{"formula": "an O vacancy with added N near the interface of amorphous SiO2 on amorphous InGaZnO4 (model 2)", "case": "0.4 Å into the amorphous SiO2 from interface 1", "xc": "TASK", "remark": "one site in one model; one charge is only metastable; the same calculation in HSE06 missed its lab check", "trap energy ET − EV for the +1/0 transition, with respect to the a-InGaZnO4 valence band [eV]": -0.07}
{"formula": "nitrogen on the oxygen site with added fluorine near the interface of a-Al2O3 on a-InGaZnO4", "case": "in the amorphous InGaZnO4, 0.2 Å away from interface 1", "xc": "HISS", "remark": "one site in one model; one charge is only metastable; the glass itself may hold the carrier; includes a wider rearrangement of the stack; its depth differs with its charge; the same calculation in HSE06 missed its lab check", "trap energy ET − EV for the +4/+3 transition, with respect to the a-InGaZnO4 valence band [eV]": 3.56}